First-principles data

[DFT (r2SCAN)] α-quartz SiO2 (P3221), complex formed by Sn on the Si site and an O interstitial, charge +2, C1 symmetry, local vibrational mode: the only one, mainly a stretch of O-O: share of the mode's kinetic energy (on the defect's O) = 0.50, share of the mode's kinetic energy (on an O 1.23 Å from the defect's O) = 0.49, angle of the motion from the c axis (for the defect's O) = 75 degrees
[DFT (r2SCAN)] 4H-SiC (P63mc), C on Si's site next to Sc on Si's site, 4H polytype, charge 0, Cs symmetry, local vibrational mode: the 3rd highest of 4, mostly of atoms other than the defect's C, in a phonon gap: share of the mode's kinetic energy (on a C 1.55 Å from the defect's C) = 0.25, share of the mode's kinetic energy (on a C 1.56 Å from the defect's C) = 0.24, share of the mode's kinetic energy (on a nearby C) = 0.18
[DFT (r2SCAN)] Si, complex formed by a substitutional Pt atom and H in an interstitial position, charge +1, Cs symmetry, local vibrational mode: the highest of 2, mainly a stretch of Pt-H (remark: the structure may be metastable in r2SCAN; may depend on the cell's size and k-points): share of the mode's kinetic energy (on the defect's H) = 0.99, angle of the motion from a ⟨111⟩ direction (for the defect's H) = 7 degrees
[DFT (r2SCAN)] monoclinic HfO2 (P21/c), complex formed by N on the O site and Sr on the Hf site, charge +3, at a 3-fold site of O, C1 symmetry, local vibrational mode: the 2nd highest of 2, mainly a stretch of O-N: share of the mode's kinetic energy (on the defect's N) = 0.59, share of the mode's kinetic energy (on an O 1.28 Å from the defect's N) = 0.38, share of the mode's kinetic energy (on an O 1.25 Å from the defect's N) = 0.02